Calculated properties

Task: estimate the r²SCAN-D4//ωB97X-D3(BJ) result for the gas-phase loss of neutral bis(trimethylsilyl)amido from MoF5(hmds) on electron-impact ionization, giving MoF5⁺ and 2 e⁻ (hmds: bis(trimethylsilyl)amido) (remark: not checked against measurements).
Answer: thermochemical threshold E_th(0 K) 12.35 eV

Q: What does PBE0-D3(BJ)//ωB97X-D3(BJ) give for the gas-phase dissociative electron attachment e⁻ + NbCl5(OMe2) → NbCl5⁻ + Me2O (remark: not checked against measurements)?
A: The thermochemical threshold E_th(0 K) is -2.46 eV.

Task: estimate the CCSD(T)//ωB97X-D3(BJ) result for the gas-phase dissociative ionization e⁻ + ScCl2(NHtBu) → ScCl2⁺ + NHtBu + 2 e⁻ (remark: not checked against measurements).
Answer: thermochemical threshold E_th(0 K) 11.53 eV

Task: estimate the r²SCAN-D4//ωB97X-D3(BJ) result for the gas-phase dissociative ionization e⁻ + Ru(NH2)(hfac)(CO)2 → Ru(NH2)(CO)2⁺ + hfac + 2 e⁻ (hfac: hexafluoroacetylacetonato) (remark: not checked against measurements; a ground state's spin is unsure).
Answer: thermochemical threshold E_th(0 K) 11.73 eV